With LDA, we obtain for ZnRh2Ru [P4/mmm] a density of states within about 0.2 eV of the Fermi level of 0.677 states/eV per atom and a mean Fermi velocity of 4.459 10⁵ m/s.